{"compound": "SnSiGe2", "space_group": "P3m1", "method": "r²SCAN", "volume per atom [Å³ per atom]": 24.9}
{"compound": "TiYC", "space_group": "No. 129", "method": "r²SCAN", "remark": "without LO-TO splitting", "top zone-centre optical mode [cm^-1]": 694}
{"compound": "CdBeMg4Te6", "space_group": "No. 8", "method": "evGW@r²SCAN", "theoretical bandgap energy [eV]": 3.88}
{"compound": "CGe2", "space_group": "I41/amd", "method": "optPBE-vdW", "heat of formation [eV/atom]": 0.59}
{"compound": "MoTiN2", "space_group": "No. 149", "method": "HSE06", "density of states within about 0.4 eV of the Fermi energy [states/eV per atom]": 0.233}
{"compound": "VKOBr3Cl", "space_group": "No. 1", "method": "PBEsol", "remark": "doubtful", "one-third of the trace of the high-frequency dielectric tensor": 5.021, "polarization-averaged long-wavelength refractive index": 2.241}
{"compound": "ZnBa3N2O", "space_group": "No. 123", "method": "PBEsol", "remark": "without LO-TO splitting", "top zone-centre optical mode [cm^-1]": 641}
{"compound": "Sn7C", "space_group": "No. 25", "method": "HSE06", "density of states within about 0.2 eV of the Fermi energy [states/eV per atom]": 0.091}